DFT results

[DFT-r2SCAN] pyrochlore Lu2Ti2O7: G-modulus = 112 GPa, elastic modulus = 284 GPa